DFT results

[optB88-vdW//r2SCAN+rVV10] bare Ru(0001), reaction Hf(MeCp)2Me(OMe) → Hf(MeCp)2(OMe)* + Me* (Hf(MeCp)2Me(OMe) = methoxo(methyl)bis(methylcyclopentadienyl)hafnium) at a full inhibitor layer of butylphosphonic acid (bound by BuPO3H2 → PC4H10O3* + ½ H2; 5.7 per nm²), less one molecule per cell,, 1.57 nm² cell (remark: not checked against measurements; a surface atom is drawn up, over an unknown barrier; from a constrained structure, not a true saddle; its electronic state is in doubt; the reference layer relaxed to a lower form): saddle-point energy relative to the isolated reactants = 6.48 eV, energy barrier with respect to the adsorbed state = 7.57 eV, shift of the transition-state energy by the inhibitor, inhibited less uninhibited surface, each at its best site = 7.79 eV
[ωB97M-V//r2SCAN+rVV10] amorphous SiO2 surface bearing 4.1 OH groups per nm², reaction O-[C3H9Si]* + Hf(MeCp)2Me(OMe) → O-Hf(MeCp)2(OMe)* + [C3H9Si]Me (Hf(MeCp)2Me(OMe) = methoxo(methyl)bis(methylcyclopentadienyl)hafnium) at a full inhibitor layer of (dimethylamino)trimethylsilane (bound by SiMe3(NMe2) + H* → SiC3H9* + C2H7N; 2.8 per nm²), 1.45 nm² supercell (remark: not checked against measurements; from a constrained structure, not a true saddle; one patch of a glass that a learned potential made; the slab has a lower form): saddle-point energy relative to the isolated reactants = 2.79 eV, energy barrier with respect to the adsorbed state = 3.63 eV
[optB88-vdW//r2SCAN+rVV10] a-Si3N4 with an areal density of 4.3 per nm² for NH2 and 4.3 per nm² for NH, reaction N-H* + Hf(NMe2)4 → N-Hf(NMe2)3* + HNMe2 (Hf(NMe2)4 = tetrakis(dimethylamido)hafnium) at a full inhibitor layer of butanal (bound by butanal → C4H8O*; 0.9 per nm²), 1.16 nm² supercell (remark: not checked against measurements; its edge-sharing tetrahedra may be unusually reactive; one patch of a glass that a learned potential made; the slab has a lower form): saddle-point energy relative to the isolated reactants = -1.00 eV, energy barrier with respect to the adsorbed state = 0.28 eV, shift of the transition-state energy by the inhibitor, inhibited less uninhibited surface, each at its best site = -0.06 eV, E(adsorbed products) − E(separated reactants) = -1.11 eV, E(separated products) − E(separated reactants) = -1.08 eV
[r2SCAN+rVV10] clean W(110), reaction [C5H4N]* + Ru(tmm)(CO)3 → [C5H4N]Ru(tmm)(CO)2* + CO (Ru(tmm)(CO)3 = tricarbonyl(trimethylenemethane)ruthenium) at a full inhibitor layer of pyridine (bound by pyridine → C5H4N* + ½ H2; 4.7 per nm²), less one molecule per cell,, 1.48 nm² supercell (remark: not checked against measurements; a structure isn't fully relaxed; from a constrained structure, not a true saddle; the true top may be higher): saddle-point energy relative to the isolated reactants = 0.43 eV, energy barrier with respect to the adsorbed state = 1.28 eV